Simulation summary

Ni2CuGa (P4/mmm, No. 123), lattice fixed to that of Ni2CuSn by GGA-PBEsol => density of states within about 0.2 eV of the Fermi level 0.402 states/eV per atom, shear modulus (Hill average) 50.53 GPa, Young's modulus (Hill average) 128.5 GPa, elastic constant C11 143.0 GPa, elastic constant C12 68.16 GPa, elastic constant C13 73.11 GPa
sulfur trioxide (P-42_1c, No. 114), under 1 GPa pressure by rev-vdW-DF2 => mean electron effective mass 0.78 m_e
RuCo5Cu2 (P-6m2, No. 187) by MACE-MPA-0 (machine-learned potential) => lowest optical phonon at the zone centre (negative if imaginary) 49.15 cm⁻¹
RuInF6 (R-3m) by SevenNet-0 (machine-learned potential) (remark: not the ground state; without LO-TO splitting) => highest zone-center phonon frequency 551 cm-1